Formula & Symmetry & System & Functional & Remark & Result \\
\hline
Ag2In2TeS3 & C2 & (001) surface, ending in Ag over Te, from the bulk band edges & r2SCAN+rVV10 & - & EA 4.74 eV \\
hafnium zirconate & Pc & $\mathrm{Y_{Zr}}$–$\mathrm{H_{i}}$ complex, ordered alloy phase & DFT-HSE06 & the host may rearrange around Y_Zr(+1) & binding energy E$_{b}$ (Fermi level at the host's own trapped hole's level, isolated defects minus complex) 0.02 eV \\